Calculated properties

Formula & Case & Functional & Remark & Reactive adsorption energy from the gas (negative if exothermic) [eV] \\
\hline
SiMe3Cl adsorbed on fluorinated monoclinic ZrO2(001), with 7.5 bridging F per nm² & coverage 0.93 per nm², reacted: split into SiC3H9 (on O) and Cl (on Zr), 1 Si-Cl bond opened & rev-vdW-DF2//r2SCAN+rVV10 & not checked against measurements; other products may be lower & -1.03 \\
MoO$_2$Cl$_2$(ads) on clean Ru(10$\bar{1}$0) & coverage 1.09 per nm², reacted: split into MoO2Cl (on Ru) and Cl (on Ru), 1 Mo-Cl bond opened & r2SCAN+rVV10 & this method missed its lab check; other products may be lower & -5.09 \\
H$_2$O$_2$ on pristine cubic (bixbyite) Y$_2$O$_3$(111) & coverage 0.52 per nm², reacted: split into O2H (on Y) and H (on O), 1 O-H bond opened & r2SCAN+rVV10 & other products may be lower & -2.91 \\
WF6 adsorbed on bare Nb(110) & coverage 0.81 per nm², reacted: split into WF4 (on Nb) and 2 × F (on Nb), 2 W-F bonds opened & vdW-DF2 & the same calculation in r2SCAN+rVV10 missed its lab check; other products may be lower & -5.03 \\